## CsBa3Si4 (space group Pmmn)
r2SCAN+rVV10 results
cell volume per atom: 32 Å³/atom

## ScSi2 (space group Cmcm)
r2SCAN results
theoretical density: 3.32 g/cm³
energy relative to competing phases: 73 meV atom⁻¹
cohesive energy of the solid: 4.96 eV per atom
density of states at the Fermi energy: 0.35 per eV per atom

## BiSb3Te3 (space group R-3m)
r2SCAN+rVV10 results
cell volume per atom: 33 Å³/atom

## Ta3NbNi2 (space group Fd-3m), (311) surface, no spin
r2SCAN results
surface energy: 2.5 J/m²

## Ni2Sn (space group P63/mmc)
PBEsol results
theoretical bandgap energy: 0.0 eV

## LiZnAsS4 (space group I-4)
HSE06 results
theoretical bandgap energy: 3.1 eV

## Cu4Si4As4SeS3 (space group Pm)
HSE06 results
theoretical bandgap energy: 1.2 eV

## Mg9Ni4Cu5Sb9(100) (space group I-4m2)
r2SCAN results
remark: on (100), next to Ni
dissociative chemisorption energy of H2 with fragments on neighbouring sites at the r²SCAN level: -0.42 eV